PBEsol gives ZrAuAg2 in No. 25 a minimum optical phonon frequency ω_min at the Γ point (imaginary modes negative) of 82.74 cm-1.